DFT results

Pd<sub>3</sub>CuGa<sub>2</sub>(110) slab (P4/mmm, no. 123), 8.8 Å film by HISS+SOC -> electron work function 4.86 eV